First-principles data

The neutral point defect V<sub>Se</sub> (next to 1 Hf and 2 Sn) in hafnium tin selenide (HfSn<sub>2</sub>Se<sub>6</sub>) (No. 12) (27-atom cell) was studied in PBE+D3(BJ), where its average outward movement of the atoms coordinating the defect site equals 0.269 Å and its largest atomic shift in the host crystal equals 0.340 Å.

A neutral Mg-on-Zn antisite (next to 1 S and 3 Se) in Mg2Zn2S3Se (P3m1) (32-atom cell) was studied in DFT (PBEsol), where its average outward movement of the atoms coordinating the defect site equals 0.079 Å and its largest atomic shift in the host crystal equals 0.118 Å.

Within r2SCAN+D3(BJ), the neutral point defect V<sub>Mo</sub> (next to 4 S and 2 Se) in Mo<sub>2</sub>S<sub>3</sub>Se (No. 6) (36-atom cell) is found to have an average outward movement of the atoms coordinating the defect site of 0.007 Å and a largest atomic shift in the host crystal of 0.148 Å.

Within DFT (r2SCAN), the neutral point defect Ti<sub>Hf</sub> in hafnium zirconium titanium oxide (Hf<sub>2</sub>ZrTiO<sub>8</sub>) (No. 65) (24-atom cell) is found to have an average outward movement of the atoms coordinating the defect site of -0.072 Å and a largest atomic shift in the host crystal of 0.105 Å.

The neutral point defect V<sub>Cd</sub> in inverse spinel In<sub>2</sub>CdO<sub>4</sub> (No. 74) (28-atom cell) was studied in DFT (PBEsol), where its average outward movement of the atoms coordinating the defect site equals 0.103 Å and its largest atomic shift in the host crystal equals 0.147 Å.

Within DFT (PBEsol), the neutral point defect V<sub>Mg</sub> (site 2 of 3) in magnesium cadmium oxide (Mg<sub>5</sub>CdO<sub>6</sub>) (No. 12) (24-atom cell) is found to have an average outward movement of the atoms coordinating the defect site of 0.149 Å and a largest atomic shift in the host crystal of 0.162 Å.

The neutral point defect Al<sub>Y</sub> in yttrium scandium aluminum nitride (YScAlN<sub>3</sub>) (No. 156) (24-atom cell) was studied in DFT (PBEsol), where its average outward movement of the atoms coordinating the defect site equals -0.111 Å and its largest atomic shift in the host crystal equals 0.398 Å.

The neutral point defect V<sub>Sn</sub> in SnGeO<sub>4</sub> (No. 113) (24-atom cell) was studied in DFT (PBEsol), where its average outward movement of the atoms coordinating the defect site equals 0.064 Å and its largest atomic shift in the host crystal equals 0.094 Å.

Within DFT (PBE), the neutral point defect V<sub>O</sub> in aluminum gallium oxide (Al<sub>3</sub>GaO<sub>6</sub>) (No. 148) (40-atom cell) is found to have an average outward movement of the atoms coordinating the defect site of -0.088 Å and a largest atomic shift in the host crystal of 0.907 Å.

Within DFT (PBEsol), a neutral Cu vacancy in L10 NiCu (P4/mmm) (32-atom cell) is found to have an average outward movement of the atoms coordinating the defect site of -0.033 Å and a largest atomic shift in the host crystal of 0.043 Å.

The neutral point defect V<sub>Mg</sub> (site 3 of 3) in magnesium cadmium zinc oxide (Mg<sub>6</sub>CdZnO<sub>8</sub>) (No. 123) (32-atom cell) was studied in DFT (PBE), where its average outward movement of the atoms coordinating the defect site equals 0.151 Å and its largest atomic shift in the host crystal equals 0.236 Å.

The neutral point defect Sn<sub>Cu</sub> (next to 8 Ni and 4 Sn) in Ni<sub>3</sub>AgCu<sub>2</sub>Sn<sub>2</sub> intermetallic (No. 65) (32-atom cell) was studied in DFT (PBE), where its average outward movement of the atoms coordinating the defect site equals 0.044 Å and its largest atomic shift in the host crystal equals 0.219 Å.